DFT results

At the r2SCAN level, amorphous cobalt-aluminum-silicon-boron (74 at.% Co, 5 at.% Al, 7 at.% Si and 14 at.% B) (remark: a learned potential made the glass) shows a harmonic vibrational heat capacity per unit mass at 500 K of 0.488 J/g·K and a harmonic vibrational heat capacity per unit mass at 600 K of 0.496 J/g·K.
According to r2SCAN+rVV10, amorphous Nb-Ti-Te-O (cation ratio Nb:Ti:Te = 35:7:58) (remark: a learned potential made the glass) has a harmonic vibrational heat capacity per unit mass at 500 K of 0.488 J/g·K and a harmonic vibrational heat capacity per unit mass at 600 K of 0.504 J/g·K.
At the r2SCAN+rVV10 level, amorphous Si0.108B0.311C0.581:H (26 at.% H, 2.093 g/cm3) (remark: a learned potential made the glass) shows a harmonic vibrational heat capacity per unit mass at 500 K of 1.52 J/g·K and a harmonic vibrational heat capacity per unit mass at 600 K of 1.69 J/g·K.
According to r2SCAN, amorphous Co42Fe39B19 (remark: a learned potential made the glass) has a harmonic vibrational heat capacity per unit mass at 100 K of 0.226 J/g·K, a harmonic vibrational heat capacity per unit mass at 150 K of 0.325 J/g·K, a harmonic vibrational heat capacity per unit mass at 200 K of 0.384 J/g·K, a harmonic vibrational heat capacity per unit mass at 250 K of 0.421 J/g·K, a harmonic vibrational heat capacity per unit mass at room temperature of 0.445 J/g·K and a harmonic vibrational heat capacity per unit mass at 400 K of 0.472 J/g·K.
According to r2SCAN, amorphous iron-hafnium-boron (74 at.% Fe, 11 at.% Hf and 15 at.% B) (remark: a learned potential made the glass) has a harmonic vibrational heat capacity per unit mass at 500 K of 0.376 J/g·K and a harmonic vibrational heat capacity per unit mass at 600 K of 0.381 J/g·K.
At the r2SCAN level, amorphous nickel-molybdenum-tungsten (50 at.% Ni, 32 at.% Mo and 18 at.% W) (remark: a learned potential made the glass; some cells are partly ordered) shows a harmonic vibrational heat capacity per unit mass at 100 K of 0.162 J/g·K, a harmonic vibrational heat capacity per unit mass at 150 K of 0.209 J/g·K, a harmonic vibrational heat capacity per unit mass at 200 K of 0.231 J/g·K, a harmonic vibrational heat capacity per unit mass at 250 K of 0.243 J/g·K, a harmonic vibrational heat capacity per unit mass at room temperature of 0.250 J/g·K and a harmonic vibrational heat capacity per unit mass at 400 K of 0.258 J/g·K.
At the r2SCAN+rVV10 level, amorphous Si30.4B9.6O30N30 (remark: a learned potential made the glass) shows a harmonic vibrational heat capacity per unit mass at 100 K of 0.208 J/g·K, a harmonic vibrational heat capacity per unit mass at 150 K of 0.363 J/g·K, a harmonic vibrational heat capacity per unit mass at 200 K of 0.503 J/g·K, a harmonic vibrational heat capacity per unit mass at 250 K of 0.627 J/g·K, a harmonic vibrational heat capacity per unit mass at room temperature of 0.733 J/g·K and a harmonic vibrational heat capacity per unit mass at 400 K of 0.898 J/g·K.
At the r2SCAN+rVV10 level, amorphous In87Zn13 oxide (remark: a learned potential made the glass) shows a harmonic vibrational heat capacity per unit mass at 100 K of 0.171 J/g·K, a harmonic vibrational heat capacity per unit mass at 150 K of 0.246 J/g·K, a harmonic vibrational heat capacity per unit mass at 200 K of 0.302 J/g·K, a harmonic vibrational heat capacity per unit mass at 250 K of 0.342 J/g·K, a harmonic vibrational heat capacity per unit mass at room temperature of 0.370 J/g·K and a harmonic vibrational heat capacity per unit mass at 400 K of 0.405 J/g·K.
According to r2SCAN, amorphous cobalt-tungsten-boron (62 at.% Co, 5 at.% W and 33 at.% B) (remark: a learned potential made the glass) has a harmonic vibrational heat capacity per unit mass at 100 K of 0.189 J/g·K, a harmonic vibrational heat capacity per unit mass at 150 K of 0.280 J/g·K, a harmonic vibrational heat capacity per unit mass at 200 K of 0.342 J/g·K, a harmonic vibrational heat capacity per unit mass at 250 K of 0.383 J/g·K, a harmonic vibrational heat capacity per unit mass at room temperature of 0.412 J/g·K and a harmonic vibrational heat capacity per unit mass at 400 K of 0.447 J/g·K.
At the r2SCAN+rVV10 level, amorphous Hf-Sr-La-Ba-O (cation ratio Hf:Sr:La:Ba = 48:22:20:10) (remark: a learned potential made the glass) shows a harmonic vibrational heat capacity per unit mass at 100 K of 0.150 J/g·K, a harmonic vibrational heat capacity per unit mass at 150 K of 0.210 J/g·K, a harmonic vibrational heat capacity per unit mass at 200 K of 0.253 J/g·K, a harmonic vibrational heat capacity per unit mass at 250 K of 0.283 J/g·K, a harmonic vibrational heat capacity per unit mass at room temperature of 0.304 J/g·K and a harmonic vibrational heat capacity per unit mass at 400 K of 0.330 J/g·K.
According to r2SCAN+rVV10, amorphous germanium-tellurium-selenium (13 at.% Ge, 36 at.% Te and 51 at.% Se) (remark: a learned potential made the glass) has a harmonic vibrational heat capacity per unit mass at 100 K of 0.196 J/g·K, a harmonic vibrational heat capacity per unit mass at 150 K of 0.225 J/g·K, a harmonic vibrational heat capacity per unit mass at 200 K of 0.239 J/g·K, a harmonic vibrational heat capacity per unit mass at 250 K of 0.246 J/g·K, a harmonic vibrational heat capacity per unit mass at room temperature of 0.250 J/g·K and a harmonic vibrational heat capacity per unit mass at 400 K of 0.255 J/g·K.
At the r2SCAN level, amorphous tungsten-tantalum-silicon (68 at.% W, 21 at.% Ta and 11 at.% Si) (remark: a learned potential made the glass) shows a harmonic vibrational heat capacity per unit mass at 500 K of 0.147 J/g·K and a harmonic vibrational heat capacity per unit mass at 600 K of 0.148 J/g·K.
According to r2SCAN, amorphous nickel-hafnium-cobalt-nitrogen (65 at.% Ni, 16 at.% Hf, 9 at.% Co and 10 at.% N) (remark: a learned potential made the glass) has a harmonic vibrational heat capacity per unit mass at 100 K of 0.187 J/g·K, a harmonic vibrational heat capacity per unit mass at 150 K of 0.245 J/g·K, a harmonic vibrational heat capacity per unit mass at 200 K of 0.276 J/g·K, a harmonic vibrational heat capacity per unit mass at 250 K of 0.294 J/g·K, a harmonic vibrational heat capacity per unit mass at room temperature of 0.305 J/g·K and a harmonic vibrational heat capacity per unit mass at 400 K of 0.318 J/g·K.
According to r2SCAN+rVV10, amorphous antimony-tellurium (41 at.% Sb and 59 at.% Te) (remark: a learned potential made the glass) has a harmonic vibrational heat capacity per unit mass at 100 K of 0.169 J/g·K, a harmonic vibrational heat capacity per unit mass at 150 K of 0.184 J/g·K, a harmonic vibrational heat capacity per unit mass at 200 K of 0.191 J/g·K, a harmonic vibrational heat capacity per unit mass at 250 K of 0.193 J/g·K, a harmonic vibrational heat capacity per unit mass at room temperature of 0.195 J/g·K and a harmonic vibrational heat capacity per unit mass at 400 K of 0.197 J/g·K.
According to r2SCAN+rVV10, amorphous Ga-Sn-Zn-O (cation ratio Ga:Sn:Zn = 40:36:24) (remark: a learned potential made the glass) has a harmonic vibrational heat capacity per unit mass at 100 K of 0.185 J/g·K, a harmonic vibrational heat capacity per unit mass at 150 K of 0.275 J/g·K, a harmonic vibrational heat capacity per unit mass at 200 K of 0.344 J/g·K, a harmonic vibrational heat capacity per unit mass at 250 K of 0.396 J/g·K, a harmonic vibrational heat capacity per unit mass at room temperature of 0.435 J/g·K and a harmonic vibrational heat capacity per unit mass at 400 K of 0.484 J/g·K.
At the r2SCAN+rVV10 level, amorphous Si0.511C0.278N0.211:H (10 at.% H, 2.580 g/cm3) (remark: a learned potential made the glass) shows a harmonic vibrational heat capacity per unit mass at 100 K of 0.180 J/g·K, a harmonic vibrational heat capacity per unit mass at 150 K of 0.352 J/g·K, a harmonic vibrational heat capacity per unit mass at 200 K of 0.513 J/g·K, a harmonic vibrational heat capacity per unit mass at 250 K of 0.653 J/g·K, a harmonic vibrational heat capacity per unit mass at room temperature of 0.767 J/g·K and a harmonic vibrational heat capacity per unit mass at 400 K of 0.933 J/g·K.